Calculated properties

tetragonal zinc beryllium telluride (ZnBeTe2) in P-4m2, #115, temp. 600 K by r2SCAN+rVV10 → phonon thermal conductivity in the a direction inside one 100 nm grain 5.9 W/(m K), single-grain lattice thermal conductivity κ_l (b axis, 100 nm grain) 5.9 W/(m K), intragrain lattice thermal conductivity along c for a grain size of 100 nm 4.4 W/(m K)
monoclinic PdSO4 in C2/c, #15, holes in the valence band by r2SCAN + SOC (remark: The undoped crystal's own electrons and holes change the coefficient by 10 μV/K or more up to 10¹⁸ per cm³ at 900 K, and the second set's often at heavier doping and lower temperature too. Those values hang on the gap, and on giving electrons and holes the same relaxation time. r2SCAN usually makes a gap too narrow. HSE06 gives these bands a gap of 3.15 eV; The holes are so heavy that they may hop rather than move in bands, which the calculation assumes) → thermopower at 900 K for a doping level of 1e+18 cm⁻³ 733 uV/K, thermopower at 900 K for a doping level of 1e+19 cm⁻³ 641 uV/K, thermopower at 900 K for a doping level of 1e+20 cm⁻³ 443 uV/K, thermopower at 900 K for a doping level of 1e+21 cm⁻³ 243 uV/K
GeSi7O16 in P3121 by r2SCAN → max. EO coefficient r_ij 0.41 pm/V, largest EO figure of merit n³r 1.56 pm/V, largest n³r divided by the dielectric constant along the field 0.34 pm/V
hexagonal yttrium zinc nitride (YZn3N3) in P63/mmc, #194 by r2SCAN → average vibrational frequency of the yttrium atoms 192 cm⁻¹, average vibrational frequency of the zinc atoms 167 cm⁻¹, average vibrational frequency of the nitrogen atoms 470 cm⁻¹
orthorhombic Al4Mg2Si5O18 in Cccm, #66 by r2SCAN → electronic dielectric constant 2.31, ε_ion 2.38, real part of the refractive index 1.52, birefringence 0.003, normal-incidence reflectance below the band gap 0.043, electronic polarizability α_e 28.2 Å³ per formula unit [measured: refractive index = 1.54 (cordierite, at 589 nm), size of the birefringence = 0.008 (cordierite, at 589 nm)]
monoclinic barium vanadium oxide (Ba3V4O13) in C2/c, #15, electrons as charge carriers by r2SCAN + SOC (remark: The electrons are so heavy that they may hop rather than move in bands, which the calculation assumes) → thermopower at 600 K for a doping level of 1e+18 cm⁻³ -755 uV/K, thermopower at 600 K for a doping level of 1e+19 cm⁻³ -557 uV/K, thermopower at 600 K for a doping level of 1e+20 cm⁻³ -357 uV/K, thermopower at 600 K for a doping level of 1e+21 cm⁻³ -148 uV/K
Ag2SiTe3 in Cmc21, electrons by r2SCAN + SOC (remark: The undoped crystal's own electrons and holes change the coefficient by 10 μV/K or more up to 10¹⁹ per cm³ at 900 K, and the second set's often at heavier doping and lower temperature too. Those values hang on the gap, and on giving electrons and holes the same relaxation time. r2SCAN usually makes a gap too narrow. HSE06 gives these bands a gap of 1.12 eV) → thermopower at 300 K for a doping level of 1e+18 cm⁻³ -395 uV/K, thermopower at 300 K for a doping level of 1e+19 cm⁻³ -245 uV/K, thermopower at 300 K for a doping level of 1e+20 cm⁻³ -145 uV/K, thermopower at 300 K for a doping level of 1e+21 cm⁻³ -47 uV/K
Cu2MoTe4 in I-42m by r2SCAN+rVV10 and r2SCAN → strongest IR peak position 276 cm⁻¹, infrared intensity I_IR of the strongest IR-active phonon 124 km/mol, total intensity of the IR-active modes 182 km/mol, highest polar longitudinal optical phonon frequency 278 cm⁻¹